Calculated properties

Compound  Case  Method  Result
one CH4 molecule on free-standing graphene with a six-atom hole (one ring) whose 6 rim atoms are replaced by O  at the transition state for passing through  r2SCAN+rVV10  frozen-sheet ν̃_harm of the highest guest mode 3271 1/cm; 2nd largest harmonic wavenumber from the guest-only partial Hessian (sheet frozen) 3250 1/cm; harmonic frequency of the adsorbate's 3rd highest mode (substrate held fixed) 3249 1/cm; guest harmonic frequency ω (4th highest mode, fixed sheet) 3133 1/cm; guest harmonic frequency ω (5th highest mode, fixed sheet) 1577 1/cm; guest harmonic frequency ω (6th highest mode, fixed sheet) 1553 1/cm
single fluorine atom on an unsupported h-BN monolayer missing one boron atom  at the penetration transition state  r2SCAN+rVV10  frozen-sheet ν̃_harm of the highest guest mode 716 1/cm; 2nd largest harmonic wavenumber from the guest-only partial Hessian (sheet frozen) 409 1/cm